Simulation summary

PET-OMat-S (machine-learned potential) predicts that CsBiSTe [R3m] has a C44 of 15.87 GPa, a Poisson's ratio (Voigt–Reuss–Hill average) of 0.275, a polycrystalline longitudinal elastic wave velocity vl of 2.870 km s⁻¹, a transverse elastic wave velocity in the polycrystal of 1.600 km s⁻¹ and a Debye temperature (elastic) of 159.9 K.
r2SCAN gives MgCdZnSe3 [P3m1, No. 156] a formation energy per atom of -1.00 eV per atom.
r2SCAN gives the (11-20) surface of Cs3K2AgSb2 [R-3m, No. 166] (9.3 Å thick) a surface energy per unit area of 0.33 J/m2.
MACE-MPA-0 (machine-learned potential) predicts that BaO [P4_2/mnm, No. 136] has a formation energy per atom of -2.57 eV per atom. In the lab, BaO (cubic, Fm-3m) shows a formation enthalpy of -548.1 kJ/mol (298 K).
AM05 gives Y2ZrZn3 [P-3m1, No. 164] a density of states within about 0.2 eV of the Fermi energy of 1.034 states/eV per atom.
MACE-MPA-0 (machine-learned potential) gives the (11-20) surface of LaScO3 [P-6m2, No. 187] (14.8 Å thick) a surface energy per unit area of 1.72 J/m2.
optPBE-vdW gives a neutral vacant O site in NbOBrI2 [C2, No. 5] (30-atom supercell, referenced to the pure elements) (remark: doubtful: it includes the strain energy of another functional's geometry) a formation energy of 5.14 eV.
PBEsol gives UMnO4 [Imma, No. 74] a R(589 nm) of 24.73 %, a n(589 nm) of 2.567, an imaginary part of the refractive index at 589 nm of 0.959, a n(193 nm) of 1.888 and an imaginary part of the refractive index at 193 nm of 1.203.
r2SCAN gives TiCo6Sn6 [P6/mmm, No. 191] a net magnetization of 0.67 Bohr magnetons per atom.
LDA gives the (10-11) surface of CsNa2Bi [P-3m1, No. 164] (8.9 Å thick) (remark: doubtful: it includes the strain energy of another functional's geometry) a surface energy per unit area of 0.35 J/m2.
r²SCAN+D3(BJ) predicts that F at the S position in AgHS [C2/m, No. 12] (on 1 of 16 sublattice sites) has a substitution energy of -0.36 eV.
MACE-MPA-0 (machine-learned potential) predicts that Se at the Sb position (site 3 of 3) in Ga6AlAs4Sb3 [Cm, No. 8] (on 1 of 9 sublattice sites) has a substitution energy of -0.55 eV.